Computed values

At the PET-OMat-S (machine-learned potential) level, CuGaC4N4 (P-43m) (+0.75% uniaxial strain along [111]) shows an energy relative to the unstrained cell of 0.037 meV/atom and a uniaxial stress, positive in tension of 0.150 GPa.
At the CHGNet 0.3.0 (machine-learned potential) level, cubic InP (F-43m, cubic) (+2% biaxial (110) strain at constant perpendicular cell length) shows an energy relative to the unstrained cell of 6.531 meV/atom and a mean in-plane stress, positive in tension of 1.861 GPa.
At the r2SCAN+D3(BJ) level, S (C222_1, orthorhombic) (biaxial ε∥ = -0.75%, (001) plane) shows an energy relative to the unstrained cell of 0.309 meV/atom and a mean in-plane stress, positive in tension of -0.176 GPa.
At the GFN1-xTB (tight binding) level, anatase TiO2 (I41/amd) (+1.6% biaxial strain in the (001) plane) shows an energy relative to the unstrained cell of 3.360 meV/atom and a mean in-plane stress, positive in tension of 3.295 GPa.